First-principles data

With DFT-r2SCAN, we obtain for tetragonal Co$_5$Fe$_4$ (I4/mmm) a modulus of rigidity of 111 GPa and a Young's modulus (Y) of 281 GPa.

With DFT-r2SCAN, we obtain for Y3BiO6 (Ia-3) a modulus of rigidity of 58 GPa and a Young's modulus (Y) of 153 GPa.

Calculations on orthorhombic N$_4$Sn$_2$Zr (Imma) with r2SCAN+rVV10 yield a modulus of rigidity of 98 GPa and a Young's modulus (Y) of 252 GPa.

With DFT-r2SCAN, we obtain for Fe3Al2Si4 (Cmcm) a modulus of rigidity of 125 GPa and a Young's modulus (Y) of 308 GPa.

With DFT-r2SCAN, we obtain for Rb2Sr2TiNb2O10 (Ccc2) a modulus of rigidity of 43 GPa and a Young's modulus (Y) of 109 GPa.

Calculations on monoclinic PbPt$_3$Sn$_5$ (C2/c) with DFT-r2SCAN yield a modulus of rigidity of 24 GPa and a Young's modulus (Y) of 66 GPa.

Calculations on monoclinic BaF$_4$Mo$_2$O$_5$ (P2$_1$) with r2SCAN+rVV10 yield a modulus of rigidity of 25 GPa and a Young's modulus (Y) of 62 GPa.

With DFT-r2SCAN, we obtain for CsCu6O8 (Pmmm) a modulus of rigidity of 21 GPa and a Young's modulus (Y) of 56 GPa.

With r2SCAN+rVV10, we obtain for hexagonal B$_9$C$_2$N$_9$ (P$\bar{6}$m2) a modulus of rigidity of 103 GPa and a Young's modulus (Y) of 251 GPa.

With DFT-r2SCAN, we obtain for Zr2N2Te (P63/mmc) a modulus of rigidity of 66 GPa and a Young's modulus (Y) of 171 GPa.

With r2SCAN+rVV10, we obtain for Sn2S3 (R-3) a modulus of rigidity of 16 GPa and a Young's modulus (Y) of 42 GPa.

Calculations on orthorhombic Se$_3$Tb$_2$ (Fddd) with DFT-r2SCAN yield a modulus of rigidity of 28 GPa and a Young's modulus (Y) of 70 GPa.

With DFT-r2SCAN, we obtain for monoclinic Al$_2$NbSi$_2$V (C2) a modulus of rigidity of 99 GPa and a Young's modulus (Y) of 242 GPa.

Calculations on tetragonal GaTaZn$_2$ (P4/mmm) with DFT-r2SCAN yield a modulus of rigidity of 90 GPa and a Young's modulus (Y) of 225 GPa.

With DFT-r2SCAN, we obtain for Sr3Pd15Bi2 (P4/mmm) a modulus of rigidity of 36 GPa and a Young's modulus (Y) of 97 GPa.

With r2SCAN+rVV10, we obtain for rhombohedral Ag$_2$Ni$_3$Pt$_2$ (R$\bar{3}$m) a modulus of rigidity of 68 GPa and a Young's modulus (Y) of 183 GPa.